Simulation summary

At the r²SCAN level, the (B_Si–La_Hf) defect complex in hafnium silicate (I4₁/amd, No. 141) (in its lowest form at each charge) (remark: not checked against measurements) shows a relaxation volume in charge state -1 with the Fermi level at the valence band maximum of 10.8 Å^3 and a defect relaxation volume in charge state -1 at EF = E_CBM of 6.9 Å^3.
At the rev-vdW-DF2 level, diffusion of the interstitial O along the coincidence interface of tetragonal MoSi2(110) with two sheets of graphene (matched at 4:13 surface cells, rotated by 13.9°, graphene strained by 2.1% and 1.8%) (remark: the same calculation in r2SCAN missed its lab check; an idealized interface) shows a migration barrier Em, [1̄11] direction of 0.43 eV, a migration energy in the plane, orthogonal to [1̄11] of 0.43 eV, an excess migration barrier over bulk for the easiest direction of -0.42 eV and a migration barrier in the easiest direction minus the bulk's, plus the segregation energy of -4.28 eV.
At the r2SCAN+rVV10 level, an N atom (bonded to 3 Si) of intact adsorbed trisilylamine on bare anatase TiO2(101) (coverage 0.86 per nm²) (remark: at best metastable, as a reacted form is lower) shows a shortest N-Si bond distance of 1.73 Å, a longest N–Si bond length of 1.75 Å and a vertical offset Δz from the highest non-H atom of the pre-adsorption surface of 2.4 Å.
According to ωB97X-D3(BJ), the gas-phase reaction Ga(CH₃)₂(NH₂) + NH₃ → Ga(CH₃)(NH₂)₂ + CH₄ has an entropy of activation at 298 K and 1 bar (singlet pathway, from separated reactants) of -143.2 J/(mol K) and a ΔZPVE from the separated reactants to the singlet TS of -5.0 kJ mol⁻¹.
At the HSE06 level, the (C_S–V_S) defect complex in 2H-tungsten disulfide (2H polytype, at the measured lattice, charge -1, Cs but nearly C3v symmetry, local vibrational mode: the highest of 3) shows a harmonic vibrational wavenumber of 784 1/cm.
According to HSE06, Y on Hf's site next to interstitial H in monoclinic HfO2 (P21/c) (net spin 1 μB at charge -1 and 0 μB at charge -2, in a metastable form at charge -2) (remark: one charge is never the lowest (negative U); the pair isn't bound at some charges; one charge would lose its carrier to a band; such barriers missed their lab check, and real ones can be far lower) has a classical e⁻ capture barrier (CCD curve crossing, q_initial = -1) of 0.20 eV and an Eb (Marcus), electron capture, q = -1 of 0.19 eV.
According to HISS, Hf_Ga defect near the interface between amorphous HfO₂ and the amorphous InGa₃Zn₂O₈ beneath it (2.8 Å into the amorphous InGa3Zn2O8 from interface 1, at a site bonded to 4 O) (remark: one site in one model; shallow levels aren't counted; includes a wider rearrangement of the stack) has a lowest-formation-energy charge state across the whole amorphous InGa₃Zn₂O₈ band gap of 1 e.
According to r2SCAN ΔSCF on r2SCAN+rVV10 geometries, a surface O atom (bonded to 2 Al, and to Si of the adsorbate; 0.2 Å above the adsorbate-free surface's top heavy atom) beside reacted SiMe3(NMe2) (split into C4H12NSi (on Al and O) and CH3 (on Al)) on bare amorphous Al2O3 (coverage 0.90 per nm²) (remark: its lab check passed, but had no case like this; one small patch, and a learned potential made the glass; other products may be lower) has an O 1s binding energy (referenced to the vacuum level of the adsorbate-free surface, calibrated to one measured line) of 537.60 eV, an O 1s binding energy shift relative to the substrate peak of 0.73 eV, a ΔBE_initial(O 1s) vs. substrate peak of 0.67 eV and a final-state relaxation term in BE(O 1s) − BE(substrate O 1s) of 0.06 eV.
At the rev-vdW-DF2 level, SiHCl2 adsorbed on Si-terminated MnP-type RhSi(011) (axes b < a < c) precovered with 4.4 CH2CHCH2 per nm² (1.58 nm² cell) (remark: this method missed its lab check on clean surfaces; the layer rearranges into a higher form than its reference, and a lower one may exist) shows a formation energy (gas-phase references: HCl, SiH₄, H₂) of -1.99 eV.
According to HSE06 on r2SCAN geometries, a Zn atom (bonded to 4 O; 3.24 Å from the defect) at an O vacancy holding one H (charge -1; as H on metal; the missing O was bonded to 1 In and 3 Zn; nearest metals Zn at 1.7 Å, Zn at 1.9 Å, In at 2.1 Å, Zn at 2.6 Å and Zn at 2.9 Å) in amorphous In-Zn oxide (In:Zn = 1:5) (remark: such values missed their lab check; a learned potential made the glass; it may ionize in a larger cell; metals trap two of the electrons, and in HSE06 such forms are almost never as stable as charge +1; the sign means little, as η is near 1) has a zinc-67 quadrupolar coupling C_Q of -19.9 MHz.
According to RPBE//r2SCAN+rVV10, a neutral S atom on Si's site in 2×1-reconstructed, hydrogen-passivated silicon (001) surface under −3.0% epitaxial strain (2.22 nm² cell) (remark: r2SCAN+rVV10 missed its lab check; a carrier lies partly on the slab's underside; includes a rearrangement of the surface; the dopant has lost some of that site's bonds) has an E(layer 4, between dimer rows) − E(layer 9), negative if favorable of -0.26 eV.
At the r2SCAN ΔSCF on r2SCAN+rVV10 geometries level, a C atom (in a molecule with no bond to the surface; bonded to 3 H and C; one of 3 alike) of intact adsorbed (3-aminopropyl)triethoxysilane on β-Si3N4(0001) with 6.0 NH2 and 6.0 NH per nm² (coverage 0.67 per nm²) (remark: not checked against measurements) shows a core-level C 1s binding-energy shift (relative to C bonded to 3 H and C in gaseous APTES) of -0.83 eV, an initial-state part of the C 1s shift (relative to C bonded to 3 H and C in gaseous APTES) of 0.05 eV and a final-state (screening) part of the C 1s shift (relative to C bonded to 3 H and C in gaseous APTES) of -0.88 eV.
At the rev-vdW-DF2 level, Ir adatom on Si-terminated IrSi(011) (axes b < a < c) at an F precoverage of 5.1 nm⁻² (1.57 nm² cell) (remark: this method missed its lab check on clean surfaces; the surface itself rearranges) shows a formation energy with respect to Ir(s) of 1.28 eV and a ΔE_ads relative to the clean surface (positive = weaker adsorption) of 0.08 eV.
According to HSE06 on r2SCAN geometries, an O atom (bonded to 3 In at 2.10 to 2.14 Å) in a-InGaZnO (In:Ga:Zn = 3:1:1) (defect-free, quenched sample 8) (remark: such values missed their lab check; a learned potential made the glass) has a nuclear quadrupole coupling constant C_Q of ¹⁷O of 4.70 MHz.
According to r²SCAN, the (C_B–Mg_B) defect complex in boron nitride (F4̄3m, No. 216) (in its lowest form at each charge) (remark: not checked against measurements) has a lowest principal value of the elastic dipole tensor for q = +1, EF = E_VBM (positive = expansive) of 17.2 eV, an intermediate principal value of the elastic dipole tensor (positive = expansive) for charge state +1, Fermi level at the VBM of 22.1 eV and a largest eigenvalue of the defect force-dipole tensor at charge +1, with the Fermi level at the valence band edge (positive when the defect expands the lattice) of 24.3 eV.
According to ωB97M-V//r2SCAN+rVV10, the reaction Ni* + 2 F* + HNMe2(g) → Ni vacancy + NiF(NMe2)(g) + HF(g) at a top Ni atom (originally bonded to 5 F) on (110) NiF₂ (1.20 nm² cell) (remark: r2SCAN+rVV10 missed its lab check on which materials etch) has a ΔE_overall per atom removed of 5.98 eV.
According to r2SCAN molecular dynamics, one impact of a neutral 25 eV Kr atom on Si₀.₅Ge₀.₅(100)-2×1 passivated with one chlorine atom per dimer atom (incident along the normal, on a line that passes 0.53 Å from Cl 2.0 Å above the top and 1.22 Å from Ge at the top, slab at 0 K, depths below the host's highest atom, negative above it) (remark: one trajectory, not a mean) has a ΔE_pot at 1.3 fs of -0.02 eV, a ΔE_pot at 9.8 fs of 0.06 eV, a ΔE_pot at 18.5 fs of 0.90 eV, a ΔE_pot at 27.5 fs of 5.21 eV, a ΔE_pot at 33.7 fs of 9.25 eV and a ΔE_pot at 41.1 fs of 12.29 eV.
At the r²SCAN level, a Ba_In center in indium phosphide (charge -1) (remark: its structure depends on the supercell's size) shows an off-center displacement of Ba of 0.01 Å.
According to r²SCAN, an O atom (bonded to 1 In and 2 Ga; 3.78 Å from the defect) at interstitial H (charge +1; as a hydroxyl; nearest metals Ga at 2.2 Å, Ga at 2.4 Å, Ga at 2.7 Å, Ga at 2.7 Å and Ga at 2.8 Å) in amorphous In-Ga oxide (In:Ga = 1:2) (remark: such values missed their lab check; a learned potential made the glass; includes a lasting rearrangement of the glass) has a nuclear quadrupole coupling constant C_Q of ¹⁷O of 4.37 MHz and a η (EFG) of 0.75.
According to PBEsol, the band of the twist of NH2 bonded to Ga and Hf (mixed with the rock of NH2 bonded to Ga; one mode per cell) at the reacting site after the step N-H* + HfCl4 → N-HfCl3* + HCl on GaN(101̄0) with all Ga on-top sites singly occupied by NH₂ and all N on-top sites by H (1.0 nm² cell) (remark: not checked against measurements; the product may have lower forms) has a per-cell infrared absorption intensity for light polarized normal to the surface of 5.2 km/mol.
At the rev-vdW-DF2 level, HCHO adsorbed on the Al-terminated Ni₂Al₃(101̄1) surface shows a nearest-neighbour C_ads–Al_surf distance of 2.09 Å, a nearest-neighbour O_ads–Al_surf distance of 1.88 Å, an internal C-H bond length of the adsorbate of 1.10 Å and an internal C-O bond length of the adsorbate of 1.49 Å.
According to r2SCAN+rVV10, the reaction SiHCl3(g) → SiCl3* + H* (dissociative adsorption; SiCl3 goes to the Sn atom and H to the Ge atom) at neighbouring atoms of two dimers in one row (bare Ge and bare Sn) on bare Ge(001)-2×1 surface (2.56 nm² cell) (remark: not checked against measurements) has a ΔE_ads before reaction (negative if bound) of -0.41 eV and a product energy referenced to the separated reactants of -1.10 eV.
At the PBE0-D3(BJ)//ωB97X-D3(BJ) level, the gas-phase dissociative electron attachment e⁻ + IrCp(CO)(thf) → IrCp(thf)⁻ (as loosely held pieces) + CO (thf: tetrahydrofuran) (remark: not checked against measurements; a ground state's spin is unsure) shows a thermochemical threshold Eth(0 K) of 2.75 eV.
At the r2SCAN+rVV10 level, wurtzite-type ZnS with cadmium substituted on 8.33% of the cation sites (stress-free, one quasi-random Zn44Cd4S48 cell) shows a crystallographic density of 4.252 g cm⁻³, an effective polar phonon frequency (⊥ c) of 276 1/cm and an effective polar phonon frequency along c of 272 1/cm.
At the r2SCAN+rVV10 level, CHF3 adsorbed on α-cristobalite SiO2(101) with 4.9 F per nm² (coverage 0.61 per nm², intact) (remark: not checked against measurements) shows an energy of adsorption, negative when adsorption is favorable of -0.28 eV.
According to binary-encounter-Bethe (BEB) theory on G0W0 levels//ωB97X-D3(BJ), gaseous GeH2(tBu) (name: (tert-butyl)dihydridogermanium) (remark: not checked against measurements) has an electron-impact ionization rate constant (Maxwellian EEDF, Te = 2 eV) of 6e-16 m³/s, an electron-impact ionization rate constant (Maxwellian EEDF, Te = 3 eV) of 4.2e-15 m³/s, an electron-impact ionization rate constant (Maxwellian EEDF, Te = 5 eV) of 2.5e-14 m³/s and an electron-impact ionization rate constant (Maxwellian EEDF, Te = 10 eV) of 1.2e-13 m³/s.
At the r2SCAN+rVV10 level, the band of the torsion of OH bonded to Ga (the highest in wavenumber of 3 such; one mode per cell) at the reacting site after the step O-H* + MoO2Cl2 → O-MoO2Cl* + HCl on GaAs(110) with all Ga on-top sites singly occupied by OH and all As on-top sites by H (1.4 nm² cell) (remark: the product may have lower forms) shows an ω_harm of 496 1/cm and an ω_harm (D in place of H) of 354 1/cm.
At the PBE0-D3(BJ)//ωB97X-D3(BJ) level, the gas-phase electron-impact dissociative ionization e + TeH(NiPr₂) → Te(NiPr₂)⁺ + H + 2e (remark: not checked against measurements; a ground state's spin is unsure) shows a thermochemical threshold Eth(0 K) of 9.46 eV.
According to BEEF-vdW on rev-vdW-DF2 geometries, an ordered monolayer of the thiol C4H10S (R-SH → RS* + ½ H2, R = butyl) on bare Cu(110) substrate (3.72 molecules per nm², 1 per cell) (remark: not checked against measurements; without the metal adatoms that real thiolates bind; a thicker slab binds a little more weakly) has a SAM formation energy per molecule vs the unfunctionalized surface and gas-phase precursor (negative if exothermic) of -1.20 eV.
According to r²SCAN, rock-salt Zn₀.₆₇Mg₀.₃₃O doped with 16.7 at.% Sr (cation basis) (stress-free, one quasi-random Zn24Mg16Sr8O48 cell) (remark: not checked against measurements) has an a-axis length of 4.464 Å.
According to B3LYP-D4/C-PCM with no outer waters, [TeO₂(C₂H₄NO₂)(OH)₃]²⁻(aq) (octahedral, singlet, ligand bound by 1 amine N; ligand, in any protonation state: glycinate) has an internuclear distance between the most positively charged H and the O bonded to it of 0.972 Å, a zero-point energy correction of 303.6 kJ mol⁻¹ and a CN(Te) of 6.
At the r2SCAN on r2SCAN+rVV10 geometries level, one triplet O2 molecule in a-Ta₂O₅ (at one cell's lowest site, centred 2.5 Å from the nearest atom of the undisturbed glass, closest contact O to O 2.65 Å) (remark: not checked against measurements; a learned potential made the glass; the search can miss sites where the gas takes an electron or reacts) shows a solution energy E_sol (gas-phase reference, negative = bound) of 0.07 eV.